Computed values

K5CuO2Se (P4/mmm) was studied in DFT-HSE06, where its calculated direct band gap equals 2.68 eV and its calculated E_g (with SOC) equals 2.60 eV.
Within DFT-r2SCAN, Y4N3 (I4/mmm) is found to have an unscreened intraband plasma energy of 3.29 eV, a smallest principal Drude plasma energy ħω_p of 3.15 eV, a position of the lowest plasmon resonance of 12.78 eV, a solar absorptance of an opaque sample of 62 %, a T_vis of a 10 nm film of 65 % and a spectral width of the hyperbolic regime of 0.00 eV.